LDA predicts that NbTaSe₈ICl (space group #1) (remark: doubtful: it includes the strain energy of another functional's geometry) has a formation energy of -0.58 eV per atom.
SG4 gives SnCdPb₂Se₄ (space group #160) (remark: doubtful: it includes the strain energy of another functional's geometry) a formation energy of -0.48 eV per atom.
TM gives RhCaSi (space group #129) (remark: doubtful: it includes the strain energy of another functional's geometry) a formation energy of -0.84 eV per atom.
GGA-PBEsol predicts that Ni₄Co₄Ti₃Sc (space group #8) has a formation energy of -0.37 eV per atom.
SCAN+rVV10 gives Bi₄Te₃SeS₂ (space group #8) (remark: doubtful: it includes the strain energy of another functional's geometry) a formation energy of -0.26 eV per atom.
GGA-PBEsol predicts that RbBeCl3 (space group Cmc21) has a formation energy of -1.75 eV per atom.
SCAN+rVV10 gives ZrAg₂K₂Te₄ (space group #21) a formation energy of -0.83 eV per atom.
rev-vdW-DF2 predicts that Bi₄Se₃SCl₄ (space group #6) has a formation energy of -0.75 eV per atom.
HSE predicts that AuLaGe (space group #187) (remark: doubtful: it includes the strain energy of another functional's geometry) has a formation energy of -0.93 eV per atom.
r2SCAN+D3(BJ) gives As₄SeS₃Br₄ (space group #8) a formation energy of -0.41 eV per atom.
GGA-PBEsol gives ZnKSb (space group #194) a formation energy of -0.36 eV per atom.
SCAN predicts that Bi₃Sb₃Te₈ (space group #12) (remark: doubtful: it includes the strain energy of another functional's geometry) has a formation energy of -0.09 eV per atom.
GGA-PBEsol gives TiMo3N4 (space group P63/mmc) a formation energy of -0.89 eV per atom.
r²SCAN predicts that Cd3HgS4 (space group Pmn21) has a formation energy of -0.64 eV per atom.
r²SCAN gives InAuNi₂ (space group #119) a formation energy of -0.03 eV per atom.
BEEF-vdW predicts that a 2D slab of V₂Te₃ (space group #12) (1L) (remark: doubtful: it includes the strain energy of another functional's geometry) has a formation energy of -0.24 eV per atom.